DFT results

* CaPd4Ge2 in P42/mnm, Ag substituting for Pd, 1 in 16: optB88-vdW density of states N(E) averaged over approximately E_F ± 0.4 eV 0.457 states/eV per atom
* In5Al2N3As4 in R3m, rhombohedral, Zn dopant on an In site (site 5 of 5), 1 in every 15 substituted: DFT-HSE06 density of states N(E) averaged over approximately E_F ± 0.4 eV 0.073 states/eV per atom
* Ta3NbP4 in Pmm2, orthorhombic, neutral missing P atom (site 2 of 4), 32 atoms per supercell: GAM density of states N(E) averaged over approximately E_F ± 0.4 eV 0.292 states/eV per atom
* V5Se4 in I4/m, tetragonal, Lu dopant on a vanadium site (12-fold site), 1 in every 15 substituted: HISS (remark: doubtful: the cells may be in different spin or electronic states, so their differences needn't come from the stated change) density of states N(E) averaged over approximately E_F ± 0.4 eV 0.367 states/eV per atom
* Ba2CuO3 in C2/m: TM density of states N(E) averaged over approximately E_F ± 0.4 eV 0.138 states/eV per atom
* ZrCuAl in Imma, orthorhombic, Hf dopant on a Zr site, 25% Hf doping: LDA (VWN) density of states N(E) averaged over approximately E_F ± 0.4 eV 0.945 states/eV per atom
* La5Si2Sb in Fmmm, orthorhombic, neutral missing Sb atom, 32 atoms per supercell: DFT-HSE06 (remark: doubtful: the cells may differ in a second way, such as a distortion that only some of them made, so their differences needn't come from the stated change) density of states N(E) averaged over approximately E_F ± 0.4 eV 0.958 states/eV per atom
* Ti3V2C5 in C2/m, neutral V-on-Ti antisite (site 2 of 2), 30-atom cell: rev-vdW-DF2 density of states N(E) averaged over approximately E_F ± 0.4 eV 0.391 states/eV per atom
* WC-type TaN, As dopant on a Ta site, 1 in every 18 substituted: r2SCAN+SOC density of states N(E) averaged over approximately E_F ± 0.4 eV 0.096 states/eV per atom
* Ti3Ir2In3 in P-62m, hexagonal: SOGGA density of states N(E) averaged over approximately E_F ± 0.4 eV 0.535 states/eV per atom
* Ti5Ga11 in P4mm, tetragonal: r2SCAN+SOC density of states N(E) averaged over approximately E_F ± 0.4 eV 0.364 states/eV per atom
* NiAs-type IrSn: r2SCAN+D3(BJ) density of states N(E) averaged over approximately E_F ± 0.4 eV 0.382 states/eV per atom
* VSnSe4, sheet: DFT-r2SCAN density of states N(E) averaged over approximately E_F ± 0.4 eV 0.353 states/eV per atom, spin polarisation in the vicinity of the Fermi level 62.66 %, largest local magnetic moment (spin contribution) 1.367 μB
* Pd7ZnAs2Te2 in C2/m, Pt substituting for Pd (6-fold site), 1 in 28: DFT-r2SCAN density of states N(E) averaged over approximately E_F ± 0.4 eV 0.414 states/eV per atom
* Ta2CN in P-6m2: DFT-PBEsol density of states N(E) averaged over approximately E_F ± 0.4 eV 0.498 states/eV per atom
* Ca3Pt4Si2 in C2/m, monoclinic, neutral missing Pt atom (3-fold site), 27 atoms per supercell: DFT-HSE06 density of states N(E) averaged over approximately E_F ± 0.4 eV 0.385 states/eV per atom
* TaCuGe in Pnma, orthorhombic, neutral Ta-on-Cu antisite defect, 24 atoms per supercell: HISS density of states N(E) averaged over approximately E_F ± 0.4 eV 0.261 states/eV per atom
* Zn4SiGe3As8 in C2: MGGAC density of states N(E) averaged over approximately E_F ± 0.4 eV 0.047 states/eV per atom
* Ta2NbW5Ge2Si14 in Amm2, orthorhombic, two dopants in close proximity: DFT-r2SCAN density of states N(E) averaged over approximately E_F ± 0.4 eV 0.221 states/eV per atom, pair interaction energy (negative = attractive) 0.026 eV
* hexagonal Ti5Si3, Pt dopant on a Ti site (15-fold site), 1 in every 20 substituted: HSEsol density of states N(E) averaged over approximately E_F ± 0.4 eV 0.458 states/eV per atom
* NiAg2Al5 in R3m, rhombohedral, Zn dopant on an Ag site (next to 6 Ag and 6 Al), 1 in every 8 substituted: DFT-HSE06 density of states N(E) averaged over approximately E_F ± 0.4 eV 0.316 states/eV per atom
* Zr12PdIn3 in P4/mmm, tetragonal: DFT-PBEsol density of states N(E) averaged over approximately E_F ± 0.4 eV 1.010 states/eV per atom
* La2Ir4CuSi3 in P-4m2, tetragonal: DFT-PBEsol density of states N(E) averaged over approximately E_F ± 0.4 eV 0.511 states/eV per atom
* Y2Cu3Si in Fmmm, orthorhombic, neutral missing Y atom (next to 8 Cu and 4 Si), 36 atoms per supercell: DFT-PBEsol density of states N(E) averaged over approximately E_F ± 0.4 eV 0.589 states/eV per atom